compound	symmetry	case	method	remark	result
barium tetratitanate	Pmmn	K_Ba	r2SCAN with HSE06 band edges	-	number of unpaired electrons in the +2 charge state 1; number of unpaired electrons in the +1 charge state 0.00; number of unpaired electrons in the -1 charge state 0.00
Ag2In2Te3S	C2	Mn_In	r2SCAN+rVV10 with HSE06 band edges	-	number of unpaired electrons in the 0 charge state 4; number of unpaired electrons in the -1 charge state 5
KNa2P3O9	P-1	C_O, Wyckoff 2i, at 0.15 0.87 0.35 in direct coordinates	r2SCAN with HSE06 band edges	-	number of unpaired electrons in the +2 charge state 0.00; number of unpaired electrons in the +1 charge state 1; number of unpaired electrons in the 0 charge state 0.00; number of unpaired electrons in the -1 charge state 1; number of unpaired electrons in the -2 charge state 0.00
K2ZrSi3O9	P63/m	V_O, Wyckoff position 6h (0.48, 0.39, 0.25)	r2SCAN with HSE06 band edges	-	number of unpaired electrons in the +2 charge state 0.00; number of unpaired electrons in the 0 charge state 0.00; number of unpaired electrons in the -1 charge state 1
Hf2N2S	P-3m1	V_S	r2SCAN with HSE06 band edges	further charges may be stable	number of unpaired electrons in the +2 charge state 0.00; number of unpaired electrons in the +1 charge state 1; number of unpaired electrons in the 0 charge state 0.00
lithium magnesium silicide (Li2MgSi)	P-43m	Fe_Mg, 3c site (0, 0.5, 0.5)	r2SCAN with HSE06 band edges	-	number of unpaired electrons in the +1 charge state 5; number of unpaired electrons in the 0 charge state 4; number of unpaired electrons in the -1 charge state 3
brannerite-type zinc metavanadate	C2/m	Ni_Zn	r2SCAN with HSE06 band edges	-	number of unpaired electrons in the +2 charge state 0.00; number of unpaired electrons in the +1 charge state 1; number of unpaired electrons in the 0 charge state 2; number of unpaired electrons in the -1 charge state 1
Mg4Se3S	Pmn21	Al_Mg, Wyckoff site 2a, x = 0, y = 0.83, z = 0.48	r2SCAN+rVV10 with HSE06 band edges	further charges may be stable	number of unpaired electrons in the +1 charge state 0.00; number of unpaired electrons in the 0 charge state 1
SrZn2(AsO4)2	P21/c	V_Zn, on the 4e position, fractional coordinates 0.43, 0.07, 0.72	r2SCAN with HSE06 band edges	further charges may be stable	number of unpaired electrons in the +2 charge state 0.00; number of unpaired electrons in the 0 charge state 0.00; number of unpaired electrons in the -1 charge state 1; number of unpaired electrons in the -2 charge state 0.00
LaAgOTe	P4/nmm	Zr_La	r2SCAN with HSE06 band edges	-	number of unpaired electrons in the +1 charge state 0.00; number of unpaired electrons in the 0 charge state 1; number of unpaired electrons in the -1 charge state 0.00
mercury cadmium telluride (HgCd3Te4)	P-43m	V_Hg	r2SCAN+rVV10 with HSE06 band edges	further charges may be stable	number of unpaired electrons in the +2 charge state 0.00; number of unpaired electrons in the -1 charge state 1; number of unpaired electrons in the -2 charge state 0.00
indium fluoride	R-3c	Sn_In	r2SCAN with HSE06 band edges	further charges may be stable	number of unpaired electrons in the +1 charge state 0.00; number of unpaired electrons in the 0 charge state 1
silicon pyrophosphate	P63/m	B_Si	r2SCAN with HSE06 band edges	further charges may be stable	number of unpaired electrons in the 0 charge state 1; number of unpaired electrons in the -1 charge state 0.00
In2O3	Pbcn	Zn on In's site	r2SCAN with HSE06 band edges	-	number of unpaired electrons in the +2 charge state 1; number of unpaired electrons in the +1 charge state 0.00; number of unpaired electrons in the 0 charge state 1; number of unpaired electrons in the -1 charge state 0.00
Ag2MgSiS4	I-4	P_Si	r2SCAN with HSE06 band edges	-	number of unpaired electrons in the +1 charge state 0.00; number of unpaired electrons in the 0 charge state 1; number of unpaired electrons in the -1 charge state 0.00
C17H17ClN2O3	P-1	F on O's site, site 2i at 0.21 0.91 0.35	r2SCAN+rVV10 with HSE06 band edges	-	number of unpaired electrons in the +1 charge state 0.00; number of unpaired electrons in the 0 charge state 1; number of unpaired electrons in the -1 charge state 0.00
indium aluminum phosphide (In3AlP4)	P-43m	V_In	r2SCAN with HSE06 band edges	-	number of unpaired electrons in the +3 charge state 0.00; number of unpaired electrons in the +1 charge state 0.00; number of unpaired electrons in the -2 charge state 1; number of unpaired electrons in the -3 charge state 0.00
bismuth scandium oxide (BiScO4)	Cmmm	N_O, Wyckoff position 4j (0, 0.2, 0.5)	r2SCAN with HSE06 band edges	-	number of unpaired electrons in the +1 charge state 0.00; number of unpaired electrons in the 0 charge state 1
AgAsTeO6	P-31c	Si on As's site	r2SCAN with HSE06 band edges	further charges may be stable	number of unpaired electrons in the 0 charge state 1; number of unpaired electrons in the -1 charge state 0.00
Ga4TiO8	C2/m	Ga vacancy, site 4i at 0.46 0 0.29	r2SCAN with HSE06 band edges	-	number of unpaired electrons in the -2 charge state 1; number of unpaired electrons in the -3 charge state 0.00
rubidium palladium selenide (Rb2Pd3Se4)	Fddd	Pd_i	r2SCAN+rVV10 with HSE06 band edges	further charges may be stable	number of unpaired electrons in the +1 charge state 1; number of unpaired electrons in the 0 charge state 0.00
gallium aluminum nitride (Ga3AlN4)	P-43m	N_Al	r2SCAN with HSE06 band edges	-	number of unpaired electrons in the +2 charge state 0.00; number of unpaired electrons in the +1 charge state 1; number of unpaired electrons in the 0 charge state 0.00; number of unpaired electrons in the -1 charge state 1
Tm4O4(BO3)Cl	P21/c	S on Cl's site	r2SCAN with HSE06 band edges	-	number of unpaired electrons in the +3 charge state 0.00; number of unpaired electrons in the +1 charge state 0.00; number of unpaired electrons in the 0 charge state 1; number of unpaired electrons in the -1 charge state 0.00
C28H20Br2HgN8O2	P-1	Cl_O	r2SCAN+rVV10 with HSE06 band edges	further charges may be stable	number of unpaired electrons in the +1 charge state 0.00; number of unpaired electrons in the 0 charge state 1
indium aluminum nitride (InAlN2)	Pmc21	N_In	r2SCAN with HSE06 band edges	-	number of unpaired electrons in the +2 charge state 0.00; number of unpaired electrons in the +1 charge state 1; number of unpaired electrons in the 0 charge state 0.00; number of unpaired electrons in the -1 charge state 1
Ag2MgGeO4	I-4	N_O	r2SCAN with HSE06 band edges	-	number of unpaired electrons in the +1 charge state 0.00; number of unpaired electrons in the 0 charge state 1; number of unpaired electrons in the -1 charge state 0.00
lanthanum magnesium niobium nitride (LaMg2NbN4)	Pmn21	V_Nb	r2SCAN with HSE06 band edges	further charges may be stable	number of unpaired electrons in the +3 charge state 0.00; number of unpaired electrons in the +1 charge state 0.00; number of unpaired electrons in the -1 charge state 2; number of unpaired electrons in the -5 charge state 0.00
calcium aluminum phosphide (Ca5Al2P6)	Pbam	S_P, Wyckoff position 4h (0.16, 0.1, 0.5)	r2SCAN with HSE06 band edges	-	number of unpaired electrons in the +1 charge state 0.00; number of unpaired electrons in the 0 charge state 1; number of unpaired electrons in the -1 charge state 0.00
Ba2BN2F	Pnma	V_B	r2SCAN with HSE06 band edges	-	number of unpaired electrons in the +3 charge state 0.00; number of unpaired electrons in the +2 charge state 1; number of unpaired electrons in the +1 charge state 2; number of unpaired electrons in the 0 charge state 1; number of unpaired electrons in the -1 charge state 0.00; number of unpaired electrons in the -2 charge state 1
MgBeO2	Pna21	interstitial Be	r2SCAN with HSE06 band edges	further charges may be stable	number of unpaired electrons in the +2 charge state 0.00; number of unpaired electrons in the +1 charge state 1; number of unpaired electrons in the 0 charge state 0.00
gallium aluminum oxide (GaAl7O12)	R-3	Mg_Ga	r2SCAN with HSE06 band edges	further charges may be stable	number of unpaired electrons in the 0 charge state 1; number of unpaired electrons in the -1 charge state 0.00
barium silver silicide (Ba2AgSi3)	Fddd	B_Si, at (0.12, 0.47, 0.12), Wyckoff 16f	r2SCAN with HSE06 band edges	further charges may be stable	number of unpaired electrons in the 0 charge state 1